Calculated properties

compound	symmetry	system	method	remark	result
clean β-Ga2O3(010)	-	ordered monolayer of the phosphonic acid C4H11O3P (R-PO(OH)2 → RPO3H* + H*, R = butyl, H* on a surface anion)	r²SCAN+rVV10 on rev-vdW-DF2 geometries	not checked against measurements; the uncoated surface has a lower, rebuilt form; a small difference, which magnifies errors; at one density or more, protons moved, so the layer isn't quite the equation's product; at one density or more, includes a rearrangement of the surface	grafting energy per additional molecule between grafting densities of 1.46 and 2.91 nm⁻² (negative = favourable) -4.0 eV; grafting energy per additional molecule between grafting densities of 2.91 and 4.37 nm⁻² (negative = favourable) -2.7 eV
CH3CH(CH3)OH adsorbed on Mo(110) precovered with 2.7 CH2CHCH2 per nm²	-	1.12 nm² cell	r²SCAN+rVV10//rev-vdW-DF2	the same calculation in rev-vdW-DF2 missed its lab check on clean surfaces	adsorption energy E_ads (negative = bound) -0.83 eV; shift in adsorption energy vs. the clean surface (positive if weaker) 0.36 eV
interstitial O atom near the interface of Al2O3 with Al0.25Ga0.75N(0001)	-	3.8 Å into the amorphous Al2O3 from interface 1, the Ga face, (0001), of Al0.25Ga0.75N against Al2O3, bonded to 2 Al + 1 O at charge 0, bonded to 3 Al at charge -2, Fermi level at the VBM of Al0.25Ga0.75N, against O2 molecules	HISS	one site in one model; not checked against measurements	formation energy for a defect charge of 0 0.44 eV; formation energy for a defect charge of -1 2.67 eV; formation energy for a defect charge of -2 4.31 eV
inverse spinel zinc orthostannate	P4_122, No. 91	molybdenum at an interstitial site (Mo_{i})	DD-RSH-CAM	a lower state may be missing; the guest may have taken a host atom's site; this method missed its lab check on levels	300 K emission peak width (FWHM) for capture of a VBM hole by the +3 charge state 0.71 eV
single Au adatom on a WS2 monolayer	-	-	transition-state theory on rev-vdW-DF2	the same calculation in r2SCAN+rVV10 missed its lab check on barriers; the prefactor is assumed, and may be tenfold off; only a scale, as the barrier is under 3 kT	Γ_hop per path in the easiest direction at 25 °C 6e+11 s⁻¹; Γ_hop per path in the easiest direction at 100 °C 1.2e+12 s⁻¹; Γ_hop per path in the easiest direction at 250 °C 2.9e+12 s⁻¹; Γ_hop per path in the easiest direction at 400 °C 5e+12 s⁻¹
hydrogen-terminated germanium (111) with one Ge-H bond per top-layer atom	-	etch step (*Ge)SiF3 → *GeF + SiF2(g) (SiF2 leaving), in-plane cell area of 1.25 nm²	HSE06-D3(BJ)//r²SCAN+rVV10 with a CCSD(T) cluster correction	r2SCAN+rVV10 missed its lab check on desorption	rxn energy (to sep. products) 3.06 eV; desorption energy of the gas-phase product 0.38 eV
SiHI2 adsorbed on Si-terminated NbSi2(10-12) precovered with 7.8 CH3O per nm²	-	1.53 nm² cell	rev-vdW-DF2	the surface itself rearranges; includes a transfer of charge that depends on the cell, and is probably overstated	maximum I-Si bond length within the adsorbate 2.64 Å; d_Si–H of the adsorbed species 1.52 Å
polar orthorhombic (Pca21) Hf0.5Zr0.5O2 with Al on 3.12% of the cation sites and H on 1.56% of the anion sites	-	stress-free, one quasi-random Zr16Hf15AlO63H cell	DFT-HSE06	not checked against measurements	Hill-averaged bulk modulus 207 GPa; modulus of rigidity (Hill average) 109 GPa
reaction Hf(cyclo[CCHCHCHCH])Cp(NH)Cl* → Hf(cyclo[CCHCHCHCH])(NH)Cl* + (Cp)* on Hf/N-terminated HfN(100)	-	-	harmonic transition-state theory on r²SCAN+rVV10//rev-vdW-DF2	the same calculation in rev-vdW-DF2 missed its lab check on barriers	log₁₀ of the forward rate constant kf (s⁻¹) at 200 °C -2.3; log₁₀ of the forward rate constant kf (s⁻¹) at 300 °C 0.4; log₁₀ of the forward rate constant kf (s⁻¹) at 400 °C 2.2; log10(k_rev/s⁻¹) at 300 °C, per site at unit coverages -4.3
HfSiO4	I41/amd	Si on Hf's site next to Ti on Hf's site, charge -1, spin 1/2, about Cs symmetry, nucleus: Ti with 7 O at 1.97 to 2.21 Å, part of the defect and with the most spin	PBEsol on HSE06 geometries	transition-metal guests' couplings missed their lab check; the orbital term is left out, and may be large	A_dip(⁴⁷Ti) (A∥ = A_iso + 2A_dip) 15.4 MHz
HfO2 with an interfacial layer of SiO2 on Si0.75Ge0.25(001) strained to match silicon	-	O atom (bonded to 2 Si at 1.67 Å with an angle of 158°; 1.3 Å from the defect's centre; 0.4 Å into the Si0.75Ge0.25 from the Si0.75Ge0.25/SiO2 interface at the channel's upper face) at a Si vacancy (charge -1; spin moment 1 μB; 1.7 Å into the Si0.75Ge0.25 from the Si0.75Ge0.25/SiO2 interface at the channel's upper face) in a stack	HSE06 ΔSCF	atoms' shifts narrowly missed their lab check; one small model of the interface; the alloy is an ordered stand-in; the mean of any spin-split line; atoms move off their sites; includes this model's interface dipole	O 1s BE shift vs. the mean BE inside defect-free a-SiO2 on the channel's top surface -1.43 eV
In-Zn-O in the amorphous phase (In:Zn at. ratio 1:5)	-	O atom (of a hydroxyl; neighbours Zn at 1.99 Å (which has 4 O), Zn at 2.07 Å (4 O), In at 2.17 Å (5 O); H at 1.022 Å; 1.02 Å from the defect) at interstitial H (charge +1; as a hydroxyl; nearest metals Zn at 2.4 Å, Zn at 2.5 Å, Zn at 2.5 Å, Zn at 2.6 Å and In at 2.7 Å)	r²SCAN with a full core hole	such values missed their lab check; a learned potential made the glass	O K-edge NEXAFS onset shift referenced to the same atom without the defect 1.49 eV; O K-edge XAS centroid shift vs. the same atom in the defect-free structure 1.24 eV
W_Ga+H near the a-SiO2/a-InGaZnO4 interface (model 2)	-	distance from interface 1 into the amorphous InGaZnO4: 1.8 Å	DFT-r2SCAN	one site in one model; includes a wider rearrangement of the stack; an unsure charge correction; the passivant doesn't stay bonded at the defect; not checked against measurements	binding energy Eb referenced to an isolated H atom, positive for a bound state, with the defect charge unchanged at +3 1.87 eV; energy released on binding a free H atom, with the Fermi level at the valence-band maximum of amorphous InGaZnO4 4.16 eV; E_bind of H (isolated-atom reference, positive = stable against loss of the atom), EF at mid-gap of amorphous InGaZnO4 3.41 eV; energy gain on capture of a free H atom (positive if bound), Fermi level at the a-InGaZnO4 conduction band minimum 2.65 eV
Co (cobalt)	P6_3/mmc, No. 194	free-standing (0001) slab, 0.79 nm thick,, 4 atomic layers thick, top surface covered by an ordered oxygen overlayer at 9.6 atoms nm⁻²	DFT-PBEsol	-	relaxed interlayer spacing d_1,2 (layers numbered from the top) 1.976 Å; relaxed interlayer spacing d_2,3 (layers numbered from the top) 2.019 Å; relaxed interlayer spacing d_3,4 (layers numbered from the top) 1.924 Å
Si2N2O (disilicon dinitride oxide)	Cmc2_1, No. 36	boron-vacancy pair (B_{Si}–V_{O}), ground-state configuration in each charge state	DFT-HSE06	the supercell may bias an open shell's anisotropy; it may have changed its form; not checked against measurements	Fermi level above EV at which the stable charge state changes between 0 and -1, with -2% biaxial strain in the (001) plane 3.864 eV
P on O's site in free-standing monolayer BiOCl	-	-	r²SCAN+rVV10	such values missed their lab check	ε(+/−) − Ev 1.89 eV; Ec − ε(+/−) 1.30 eV; defect level ε(+1/-1) with respect to the vacuum level -5.82 eV
clean alpha-Al2O3 (0001)	-	reaction BCl3 → BCl2* + Cl* (dissociative adsorption), surface supercell of 1.37 nm²	rev-vdW-DF2//r²SCAN+rVV10	r2SCAN+rVV10 missed its lab check on barriers	surface reaction barrier from the adsorbed reactant, E_act 0.08 eV; transition-state energy relative to the separated reactants -1.86 eV
α-cristobalite SiO2(101) with a single-silanol density of 4.9 nm⁻²	-	reaction O-SiH2I* + H2O2 → O-SiHI(OH)* + H2O (oxidant's insertion; following O-H* + SiH2I2 → O-SiH2I* + HI; the grafted Si is bonded to one O of the surface), simulation cell of area 1.63 nm²	transition-state theory on HSE06-D3(BJ)//r²SCAN+rVV10	not checked against measurements; a lower path may exist; other bonds change too	log10 of the number of barrier crossings per second per free site from the gas at 1 Torr and 100 °C -3.7; log10 of the number of barrier crossings per second per free site from the gas at 1 Torr and 200 °C -2.8; log10 of the number of barrier crossings per second per free site from the gas at 1 Torr and 300 °C -2.1; log10 of the number of barrier crossings per second per free site from the gas at 1 Torr and 400 °C -1.6; decadic logarithm of the unimolecular rate constant (s⁻¹) for reaction of the adsorbed complex at 100 °C -0.8; decadic logarithm of the unimolecular rate constant (s⁻¹) for reaction of the adsorbed complex at 200 °C 1.9
NbN (niobium nitride)	Fm-3m, No. 225	(110)[1-10] shear with a fixed superimposed hydrostatic pressure of 8 GPa, other stresses relaxed to their hydrostatic values, stress and strain in excess of the hydrostatic preload	DFT-r2SCAN	in r2SCAN the structure is unstable, or nearly so, even before it's strained	true stress in shear at 1.4% strain 4.32 GPa; true stress in shear at 3.5% strain 10.2 GPa; true stress in shear at 7% strain 18.9 GPa; true stress in shear at 10.5% strain 25.6 GPa; true stress in shear at 14% strain 29.2 GPa; true stress in shear at 17.5% strain 30.1 GPa
diamond cubic silicon	-	tin-chromium pair (Sn_{Si}–Cr_{i}), charge +1, spin 5/2, about C2v symmetry, nucleus: Si with 4 Si at 2.33 to 2.42 Å and 1 Cr at 2.48 Å, 2.48 Å from the atom with the most spin, mean of 2 alike	DFT-HSE06	-	Voronoi atomic spin population ρ 0.091 electrons; s-orbital spin population in the atom's PAW sphere -0.004 electrons; atomic p spin population ρp (PAW sphere) 0.017 electrons; d-orbital spin population in the atom's PAW sphere 0.009 electrons
a single Zn adatom on Cu(111)	-	-	RPBE	the same calculation in r2SCAN+rVV10 missed its lab check on metal adatoms	adatom binding energy relative to the free atom (negative = bound) -0.730 eV
an O vacancy near the interface of amorphous La2O3 on amorphous HfO2	-	1.5 Å into the amorphous La2O3 from interface 2, at a site bonded to 1 Hf + 2 La, Fermi level at the VBM of amorphous La2O3, against O2 molecules	DFT-HSE06	one site in one model; a lower structure may be missing; not checked against measurements	formation energy for a defect charge of +2 -1.12 eV
surface reaction MoF(a) → Mo(a) + F(a) over Si-terminated Mo3Si(110) precovered by F at 5.9 per nm²	-	A = 1.35 nm²	harmonic transition-state theory on rev-vdW-DF2	this method missed its lab check on clean surfaces' barriers; the layer rearranges into a higher form than its reference, and a lower one may exist; the barrier may be too high, as the path starts above the reactants' lowest state; may be too fast, as any rise to the separated fragments isn't counted	log₁₀ of the forward rate constant kf (s⁻¹) at 200 °C 0.6; log₁₀ of the forward rate constant kf (s⁻¹) at 300 °C 2.6; log₁₀ of the forward rate constant kf (s⁻¹) at 400 °C 4.0
surface-hydroxylated m-ZrO2(-111) (4.5 OH_br/nm²)	-	In atom (bonded to 3 C, and to O of the surface) of intact adsorbed InMe3, surface coverage 0.75 nm⁻²	r²SCAN on r²SCAN+rVV10 geometries	a bond of the surface opens	In Bader charge (ground state) 1.38 e; Bader atomic charge q(In) in the core-hole final state, hole charge counted 1.74 e; adsorbate's uptake of Bader electrons in response to core ionisation (overstates the charge transfer) 0.18